1. RbTbSe₂(0001) surface (#166), terminated by half a plane of Rb, with Se beneath, from the bulk band edges: r²SCAN+rVV10 (remark: The ionisation energy lies outside the usual range, so it may be wrong; 4f levels left out) electron affinity -0.42 eV
2. rutile SnO₂, C_O: PBE0 (remark: C_O(+6) may not be converged; the host may rearrange around C_O(+6)) metastable transition level above valence band (+6/+5) 1.72 eV
3. TmCoGa5 (P4/mmm), (112) surface, ending in 2 Ga over TmCoGa: r²SCAN work function 4.40 eV
4. LaNi₂In(100) surface (#51), terminated by half a plane of Ni, with LaNiIn beneath: r²SCAN surface energy 1.20 J/m²
5. Ni₂Sc₂O₇ (#227), Niᵢ, in equilibrium with the phases into which the crystal would decompose: r²SCAN with HSE06 band edges (remark: further charges may be stable) formation energy with Fermi level in mid gap 2.49 eV
6. cubic diamond (C), O_C-S_C: r²SCAN (remark: O_C–S_C(-1) has rearranged away from the named sites; O_C–S_C(-2) has rearranged away from the named sites) transition level above valence band (-1/-2) 4.54 eV
7. SrRu₄Sb₁₂(211) surface (#204), Sb-terminated, with Sb and SrRu₂ beneath and, on the other side, Sb-terminated, with Sb and Sb beneath: r²SCAN mean surface energy 1.08 J/m², mean tensile surface stress averaged over directions 0.5 N/m
8. Ag₂CdSnSe₃S (#8), In_Cd: DD-RSH-CAM transition level above valence band (+1/0) 1.10 eV, transition level below conduction band (+1/0) 0.01 eV
9. NaLi2CuBr4 (I-42m), Br vacancy: DD-RSH-CAM transition level above valence band (+1/0) 4.80 eV, transition level below conduction band (+1/0) 1.87 eV, transition level above valence band (0/-1) 4.84 eV, transition level below conduction band (0/-1) 1.83 eV
10. Ga₂Te₃ (#9), Zn_Ga, site 4a at 0 0.09 0, in the growth that favours it most: r²SCAN+rVV10 with HSE06 band edges formation energy with Fermi level in mid gap 0.12 eV
11. orthorhombic SiSe2 (Ibam), P on Si's site, in the growth that favours it most: r²SCAN+rVV10 with HSE06 band edges formation energy with Fermi level in mid gap 0.90 eV
12. AgZn₂AlSe₄(110) surface (#121), AgAlSe₂-terminated, with Se beneath, from the bulk band edges: HSE ionization potential 6.21 eV
13. rhombohedral DyOF, Va_O: HSE (remark: further charges may be stable; 4f levels left out) transition level above valence band (-1/-2) 6.17 eV, transition level below conduction band (-1/-2) 0.49 eV
14. cubic BN, Mg_B-Va_N: HSE transition level above valence band (-1/-2) 5.70 eV, transition level below conduction band (-1/-2) 0.10 eV
15. CaAl2Si2-type BaCd₂As₂(10-12) surface (#164), terminated by half a plane of Ba, with Cd beneath, from the bulk band edges: r²SCAN+rVV10 ionization potential 3.35 eV
16. Ca₆SnO₈ (#225), neutral Va_Sn, Sn-rich: r²SCAN defect formation energy 10.82 eV